First-principles data

When the (110) surface of Zr2Ti2CrN5 (space group I4/mmm) (8.7 Å film) is calculated with PBEsol, the surface energy is 1.35 J/m2.